DFT results

According to rev-vdW-DF2, the reaction MoCl5(g) + 13/3 SiH3Cl(g) → MoSi2(s) + 7/3 SiCl4(g) + 13/2 H2(g) (remark: this method missed its lab check, putting depositions too far uphill) has an electronic energy change of the reaction, ΔE of -5.23 eV, a Gibbs free energy change at 200 °C for gaseous reactants and products each at 1 bar of -6.64 eV, a Gibbs free energy change at 300 °C for gaseous reactants and products each at 1 bar of -6.89 eV and a Gibbs free energy change at 400 °C for gaseous reactants and products each at 1 bar of -7.15 eV.
At the r2SCAN meta-GGA level, substitutional ruthenium on the aluminum site (Ru_{Al}) in AlSc (Pm-3m) shows a QTAIM atomic charge q(Ru) of -2.25 e, an atomic magnetic moment of ruthenium of 0 μ_B, a defect relaxation volume of -6.6 Å3, a shortest Ru-Sc interatomic distance of 2.85 Å and a shortest Ru-Al interatomic distance of 3.36 Å.
According to HSE06 hybrid DFT, Hg on Si's site in 4H-SiC (P63mc) (4H polytype, charge -1, spin 1/2, on the hexagonal site of Si, about C1 symmetry, nucleus: Si with 4 C at 1.84 to 1.90 Å, 1.84 Å from the atom with the most spin, mean of 2 alike) (remark: the isotropic part lacks core polarization) has a smallest-magnitude principal value of the ²⁹Si hyperfine tensor of 20.4 MHz, a middle principal silicon-29 HFC value by magnitude of 21.0 MHz and a silicon-29 hyperfine interaction along the principal axis of strongest coupling of 21.3 MHz.
At the BEEF-vdW on rescaled rev-vdW-DF2 geometries level, Rh substituting for one Mo atom at a depth of 5.2 Å in Mo(111) (remark: the same calculation in rev-vdW-DF2 missed its lab check on pure metals) shows a Rh_Mo defect formation energy with chemical potentials from solid Rh and solid Mo of 0.63 eV.
At the r2SCAN meta-GGA level, NiAl3 (nickel trialuminide) (Pnma) (cementite structure with lattice parameters c < a < b, uniaxial tensile stress in the [010] direction, transverse stresses relaxed) (remark: past the first instability in r2SCAN) shows a deformation energy ΔE at 12.5% strain in tension of 87.5 meV atom⁻¹, a deformation energy ΔE at 13.5% strain in tension of 99.0 meV atom⁻¹, a deformation energy ΔE at 15% strain in tension of 116.1 meV atom⁻¹ and a deformation energy ΔE at 17.5% strain in tension of 138.4 meV atom⁻¹.
At the BEEF-vdW on rescaled rev-vdW-DF2 geometries level, the Si/Ti-terminated (131) surface of C54-type TiSi2 containing one Nb-on-Ti point defect 2.8 Å deep (crystal axes a, b, c in order of increasing length) (remark: the same calculation in rev-vdW-DF2 missed its lab check on pure metals) shows a Nb_Ti defect formation energy with chemical potentials from solid Nb and solid Ti of -0.03 eV and a segregation energy ΔE_seg referenced to a like site 4.6 Å beneath the surface (negative values favour this site) of -0.01 eV.
According to HSE06 hybrid DFT, the oxygen-molybdenum pair (O_{i}–Mo_{In}) in bixbyite indium(III) oxide (global-minimum configuration found for each charge state) (remark: not checked against measurements) has a charge-state transition level (+/0) referenced to the VBM of 2.32 eV, a dε(+1/0)/dP, referenced to the VBM of -3 meV/GPa and a d(E_C − E_T)/dp, +1/0 level of 40 meV/GPa.
According to r2SCAN ΔSCF on r2SCAN+rVV10 geometries, an O atom (bonded to C and Hf; one of 2 alike) of intact adsorbed Hf(OtBu)4 on 0.25 ML O(hcp)/Ru(0001)-(2×2) (coverage 0.57 × 10¹⁴ cm⁻²) (remark: its lab check passed, but had no case like this; a bond of the surface opens) has a binding energy of the O 1s photoemission line (zero at the Fermi level, calibrated using one measured line) of 530.49 eV.
According to LAK on r2SCAN geometries, an O atom (bonded to 4 In; 3.18 Å from the defect) at an O vacancy holding one H (charge +1; as H on metal; the missing O was bonded to 1 In and 2 Zn; nearest metals Zn at 1.8 Å, Zn at 1.9 Å, In at 2.0 Å, In at 3.2 Å and In at 3.7 Å) in a-In-Zn-O (cation ratio In:Zn = 5:1) (remark: such values missed their lab check; a learned potential made the glass) has a ¹⁷O quadrupolar coupling constant C_Q of -1.86 MHz.
At the r2SCAN on HSE06 geometries level, substitutional ruthenium on the aluminum site (Ru_{Al}) in wurtzite aluminum nitride (charge -1, spin 1, about C3v symmetry, nucleus: N with 3 Al at 1.82 to 1.85 Å and 1 Ru at 2.12 Å, 2.12 Å from the atom with the most spin, mean of 3 alike) (remark: the ground state is unsure; in a test radical the isotropic part was over 25% off the all-electron value) shows an isotropic hyperfine parameter A_iso of ¹⁴N of 5.38 MHz and a ¹⁴N dipolar HFCC A_dip (A∥ = A_iso + 2A_dip) of -1.53 MHz.
At the transition-state theory on r2SCAN+rVV10 level, the reaction N-H* + ZrCp(NMe2)3 → N-Zr(C5H5)(NMe2)2* + HNMe2 (first ligand exchange) on Si(100)-2×1 slab with one NH2 on every dimer atom on one side of the row and one H on every dimer atom on the other (periodic cell with a 1.18 nm² cross section) (remark: this method missed its lab check on barriers) shows a common logarithm of the rate coefficient in s⁻¹ for reaction from the adsorbed state at T = 100 °C of 7.3, a common logarithm of the rate coefficient in s⁻¹ for reaction from the adsorbed state at T = 200 °C of 8.1, a common logarithm of the rate coefficient in s⁻¹ for reaction from the adsorbed state at T = 300 °C of 8.7 and a common logarithm of the rate coefficient in s⁻¹ for reaction from the adsorbed state at T = 400 °C of 9.1.
At the r2SCAN ΔSCF on r2SCAN+rVV10 geometries level, an I atom (bonded to Si, and to Si of the surface; one of 2 alike) of intact adsorbed SiH2I2 on bare β-Si3N4(0001) (coverage 0.67 per nm²) (remark: not checked against measurements; the surface is metastable, as it has a lower form; at best metastable, as a reacted form is lower) shows an I 3d5/2 binding energy shift relative to I bonded to Si in gas-phase SiH2I2 of 0.39 eV, an I 3d5/2 binding-energy shift excluding final-state relaxation, relative to I bound to Si in gaseous SiH2I2 of 1.93 eV and a final-state relaxation contribution to the I 3d5/2 chemical shift from iodine bonded to silicon in the free SiH2I2 molecule of -1.54 eV.